DFT results

CaAu2In4 (space group Cmmm) by r2SCAN -> ε2^inter(0.5 eV) 50, ε2^inter(0.75 eV) 52, ε2^inter(1 eV) 58, ε2^inter(1.25 eV) 52, ε2^inter(1.5 eV) 48, ε2^inter(2 eV) 23
HfZnAl (space group #194) by r2SCAN -> reflection dip wavelength λ_dip 460 nm, reflectance at the dip 44 %
TaNiRuZn (space group #216) by r2SCAN -> Zn 3d orbital occupancy per atom 9.9, barycentre of the filled part of the Zn 3d band referenced to the Fermi energy -7.45 eV
Sc6GaTe3S2 (space group C2/m) by r2SCAN -> formation energy per atom -1.5 eV per atom
NiSi3P4 (space group #121) by r²SCAN shifted to the HSE06 gap -> RI (long-wavelength limit) 3.81, electronic part of the relative permittivity (εel) 14.5, refractive index at a wavelength of 589 nm 4.63, Δn (long-wavelength limit) 0.108, birefringence value (Δn) at λ = 589 nm 0.349, photon energy at which the direct absorption coefficient reaches 1 μm⁻¹ 1.29 eV
NaTlTiCl6 (space group #149) by r²SCAN+rVV10 shifted to the HSE06 gap -> no(589 nm) 2.10, refractive index for 589 nm light polarised parallel to the c-axis 2.15
LaCu3Mn4O12 (space group Im-3) by r²SCAN+U -> perceptual lightness L* 54, a* (CIELAB colour) 0.00, b* -10, CIELAB chroma C* 10
Zr2VB6 (space group #191) by r2SCAN -> closest B–B contact distance 1.75 Å, V–B nearest-neighbor distance 2.46 Å, Zr–B nearest-neighbor distance 2.50 Å
Ca2YWO6 (space group #14) by r²SCAN+U -> bulk modulus K 150 GPa
MnAu8Al2 (space group #2) by r2SCAN -> Au–Al nearest-neighbor distance 2.56 Å, Mn–Au nearest-neighbor distance 2.79 Å
Ti6NiP2 (space group #189) by r2SCAN -> 450 nm reflectance 49 %, 550 nm reflectance 53 %, 633 nm reflectance 58 %, 650 nm reflectance 58 %
C14H11NO2S (space group P-1) by r²SCAN+rVV10 -> average electron effective mass 8.00 m_0
Er5C2Br9 (space group P21/c) by HSE06 (remark: 4f levels left out) -> calculated minimum direct band gap 1.46 eV
Hf4RhIn (space group #123) by r2SCAN -> DOS at the Fermi level 0.57 per eV per atom
Cs3MnI5 (space group #140) by r²SCAN+U+rVV10 -> pressure derivative of the band gap -140 meV/GPa, calculated band-gap deformation potential dE_g/d ln V 1.60 eV, calculated derivative of the smallest direct gap with respect to ln V 1.60 eV, logarithmic derivative of the magnetic moment with respect to volume 0.00, K 11.4 GPa
CaPdF5 (space group #15) by r²SCAN shifted to the HSE06 gap -> RI (long-wavelength limit) 1.74, electronic part of the relative permittivity (εel) 3.01, refractive index at a wavelength of 589 nm 1.86, Δn (long-wavelength limit) 0.340, birefringence value (Δn) at λ = 589 nm 0.587, photon energy at which the direct absorption coefficient reaches 1 μm⁻¹ 3.00 eV